compound & space group & case & method & remark & calculated E$_{gap}$ [eV] \\
\hline
FrMnBr$_3$ & P6$_3$/mmc & (10$\bar{1}$0)-oriented surface, t$_{film}$ = 19.8 Å & HSE & not the ground state & 3.98 \\
HfV6Ge6 & P6/mmm & (10-11) surface, 7.8 Å film & r²SCAN & - & 0.00 \\